DFT results

Task: estimate the ωB97M-V//ωB97X-D3(BJ) result for gaseous NH2F (name: fluoroamine).
Answer: N 2p weight in the hole orbital created by vertical ionization 64 %, F 2p weight in the hole orbital created by vertical ionization 25 %, N 2s weight in the hole orbital created by vertical ionization 9 % and rms radius of the hole orbital for vertical ionization 1.1 Å

Q: What does PBE0-D3(BJ)//ωB97X-D3(BJ) give for F⁻ formation from gaseous VO2F by electron-induced ion-pair dissociation, leaving VO2⁺ (remark: not checked against measurements)?
A: The thermodynamic threshold (T = 0 K) is 11.04 eV.